Computed values

When the complex formed by a S atom occupying an O lattice site and an O-site vacancy in monoclinic gallium oxide (on the O site with 3 Ga neighbours at a mean 1.91 Å and the O site with 3 Ga neighbours at a mean 1.91 Å, net spin 1 μB at charge +1 and 0 μB at charge 0, in a metastable form at charge 0) is calculated with r²SCAN (remark: one charge is never the lowest (negative U); the host also self-traps holes; such energies were too low in their lab check), the classical (Franck-Condon) emission energy for radiative hole capture at charge 0 is 0.64 eV. We ran DD-r²SCAN on Fe on Ga's site next to a vacancy of Ga in wurtzite GaN (P63mc) (net spin 2 μB at charge 0 and 3 μB at charge -1) (remark: the spin is unsure; may be a broken-symmetry spin state; such values missed their lab check) and found that its vertical optical emission energy, conduction band to defect, charge 0 before capture is 1.49 eV, its vertical photoionisation energy for electron release from charge state -1 is 2.51 eV, its classical (Franck-Condon) emission energy for radiative hole capture at charge -1 is 1.18 eV and its vertical photoionization energy for hole emission from charge state 0 is 2.20 eV. When the complex formed by a B atom occupying a C lattice site and a Mg atom occupying a Si lattice site in 4H-silicon carbide (on the quasi-cubic site of C and the quasi-cubic site of Si, net spin 2 μB at charge +1 and 1 μB at charge 0, in a metastable form at charge 0) is calculated with HISS (remark: one charge is never the lowest (negative U); such values missed their lab check), the vertical optical emission energy, conduction band to defect, charge +1 before capture is 0.58 eV, the vertical photoionisation energy for electron release from charge state 0 is 1.38 eV, the classical (Franck-Condon) emission energy for radiative hole capture at charge 0 is 2.31 eV and the vertical photoionization energy for hole emission from charge state +1 is 3.11 eV. When the complex formed by a substitutional Sn atom and an interstitial C atom in silicon-I (net spin 1 μB at charge +1 and 0 μB at charge 0) is calculated with HSE06 (remark: such energies were too low in their lab check), the vertical optical emission energy, conduction band to defect, charge +1 before capture is 0.71 eV, the vertical photoionisation energy for electron release from charge state 0 is 0.92 eV, the classical (Franck-Condon) emission energy for radiative hole capture at charge 0 is 0.22 eV and the vertical photoionization energy for hole emission from charge state +1 is 0.43 eV. We ran r²SCAN on the complex formed by a S atom occupying a N lattice site and an Al-site vacancy in wurtzite aluminum nitride (net spin 2 μB at charge 0 and 1 μB at charge -1, in a metastable form at charge -1) (remark: such energies were too low in their lab check) and found that its vertical optical emission energy, conduction band to defect, charge 0 before capture is 2.82 eV, its vertical photoionisation energy for electron release from charge state -1 is 3.96 eV, its classical (Franck-Condon) emission energy for radiative hole capture at charge -1 is 0.95 eV and its vertical photoionization energy for hole emission from charge state 0 is 2.08 eV. When Sn on Hf's site next to interstitial H in monoclinic HfO2 (P21/c) (net spin 1 μB at charge -2 and 0 μB at charge -3) is calculated with DD-r²SCAN (remark: one charge is never the lowest (negative U); the pair isn't bound at some charges; such values missed their lab check), the vertical optical emission energy, conduction band to defect, charge -2 before capture is 0.43 eV and the vertical photoionisation energy for electron release from charge state -3 is 2.97 eV. We ran r²SCAN on a Pb atom occupying an Al lattice site in corundum (alumina) (net spin 1 μB at charge 0 and 0 μB at charge -1) (remark: such energies were too low in their lab check) and found that its vertical optical emission energy, conduction band to defect, charge 0 before capture is 2.32 eV, its vertical photoionisation energy for electron release from charge state -1 is 4.78 eV, its classical (Franck-Condon) emission energy for radiative hole capture at charge -1 is 2.37 eV and its vertical photoionization energy for hole emission from charge state 0 is 4.83 eV. We ran HISS on Co on Ti's site in anatase TiO2 (I41/amd) (net spin 1 μB at charge 0 and 2 μB at charge -1, in a metastable form at charge -1) (remark: the same atoms are lower as another defect; a lower electronic state was found; such values missed their lab check) and found that its vertical optical emission energy, conduction band to defect, charge 0 before capture is 1.77 eV and its vertical photoionisation energy for electron release from charge state -1 is 4.00 eV.